Compound; Space group; Theory; Peak center of the strongest Raman line [1/cm]; Percentage contribution of the strongest mode to the total integrated Raman intensity; Differential Raman cross section per unit volume of the strongest line [×10⁻⁹ per cm per sr]; Total Raman scattering efficiency [×10⁻⁹ per cm per sr]; Average electronic dielectric constant
CaY₄S₇; Cm, #8; r²SCAN; 260; 16; 100; 650; 6.02
Sr6HfO8; Fm-3m; r²SCAN; 329; 67; 16; 24; 3.36